At the r²SCAN+D3(BJ) level, Pt2Se3Te (P-3m1) (+1% biaxial strain in the (0001) plane) shows a density of states within about 0.4 eV of the Fermi energy of 0.274 states/eV per atom, a ΔE vs. the undeformed cell of 2.667 meV atom⁻¹ and an average in-plane stress (tensile positive) of 1.817 GPa. According to DFT-LDA, La2YTi3O9 (P-3m1) has a density of states within about 0.4 eV of the Fermi energy of 0.402 states/eV per atom. At the BLYP level, WMoGe2Si2 (Cm, #8) (ε_biax = -3% in the (010) plane) shows a density of states within about 0.4 eV of the Fermi energy of 0.179 states/eV per atom. According to r2SCAN meta-GGA, hexagonal Ta5Si3 (P63/mcm) has a density of states within about 0.4 eV of the Fermi energy of 0.566 states/eV per atom.